Crystal  Space group  Theory  Specific surface energy of the easiest face in its most favourable termination [J/m^2]
Rb₃Y₁₈Sn₄Se₁₇  C2/m  DFT (PBEsol)  0.41
Sr₂Ni₉B₆  R-3c  r2SCAN meta-GGA  1.02